Calculated properties

Crystal & Case & Method & Remark & Base-10 logarithm of the uptake rate on Ru(0001) relative to SiOCH at 150 °C & Base-10 logarithm of the uptake rate on Ru(0001) relative to SiOCH at 250 °C & Base-10 logarithm of the uptake rate on Ru(0001) relative to SiOCH at 350 °C \\
\hline
bare Ru(0001) versus methylated amorphous SiO2 (a model of SiOCH), with 2.8 Si-CH3 and 1.4 OH per nm² & initial uptake of RuO4 after the inhibitor 1,2,4-triazole (100 Pa; a full layer wherever it stays), precursor at 10 Pa & transition-state theory on rev-vdW-DF2//r2SCAN+rVV10 (no better than guessing on published processes) & this method missed its lab check on sticking probabilities; first steps on ideal surfaces, not a film's selectivity; one patch of a glass that a learned potential made; the slab may have a lower form; this approach missed its lab check on selectivity; uptake on Ru(0001) may be too high; uptake on SiOCH may be too low & 13.8 & 11.9 & 10.6 \\